Computed values

Q: What does r2SCAN+rVV10 give for the (101) facet of Zr₄CoAg (P4/mcc) (t_film = 6.2 Å)?
A: The work function is 3.53 eV.

Task: estimate the optB88-vdW result for the (100) facet of BaZn₂AsSb (P4/nmm) (t_film = 4.8 Å).
Answer: work function 4.02 eV

Task: estimate the vdW-DF-C09 result for the (010) facet of W₄Mo₄Cr (Fmmm) (t_film = 18.7 Å).
Answer: work function 4.04 eV

Q: What does HSE give for the (110) facet of TaMo₂ (P4/mmm) (t_film = 9.0 Å)?
A: The work function is 4.57 eV.

Task: estimate the v2-sregTM result for the (0001) surface of Co3Ga4 (R-3m) (6.4 Å film).
Answer: work function 4.61 eV

Task: estimate the GGA-PBEsol result for the (110) surface of TaMn5Al4 (P4/mmm) (8.4 Å film).
Answer: work function 4.73 eV

Q: What does GGA-PBEsol give for the (010) surface of Y6PdCu5 (Cmmm) (7.3 Å film)?
A: The work function is 3.26 eV.

Q: What does DFT-LDA give for the (100) facet of TaWO₄ (Pmn2₁) (t_film = 4.1 Å)?
A: The work function is 3.41 eV.